{"formula": "Rh2Cd3In", "sg": "Fmmm", "xc": "PBEsol", "DOS near EF (about ±0.4 eV) [states/eV per atom]": 0.364, "polycrystalline shear modulus in the Voigt-Reuss-Hill approximation [GPa]": 49.47, "E_Hill [GPa]": 128.5, "highest phonon frequency at q = 0 for the cell used in the calculation [1/cm]": 239.3, "formation energy referenced to the I4/mcm phases of RhIn2 and RhCd2 [meV atom⁻¹]": -40.18, "Poisson's ratio (Hill)": 0.299}
{"formula": "LaPdHgGa2", "sg": "F222", "xc": "HSE06", "DOS near EF (about ±0.4 eV) [states/eV per atom]": 0.485}
{"formula": "Ag8Ge", "sg": "I4/mmm", "xc": "PBEsol", "DOS near EF (about ±0.4 eV) [states/eV per atom]": 0.274, "polycrystalline shear modulus in the Voigt-Reuss-Hill approximation [GPa]": 29.92, "E_Hill [GPa]": 82.59, "elastic stiffness coefficient c11 [GPa]": 164.5, "elastic stiffness coefficient c12 [GPa]": 74.87, "elastic stiffness coefficient c13 [GPa]": 104.1}
{"formula": "A15 V3Pd", "xc": "r²SCAN", "DOS near EF (about ±0.4 eV) [states/eV per atom]": 1.261, "polycrystalline shear modulus in the Voigt-Reuss-Hill approximation [GPa]": 88.80, "E_Hill [GPa]": 233.9, "elastic stiffness coefficient c11 [GPa]": 384.7, "elastic stiffness coefficient c12 [GPa]": 126.9, "elastic stiffness coefficient c44 [GPa]": 68.94}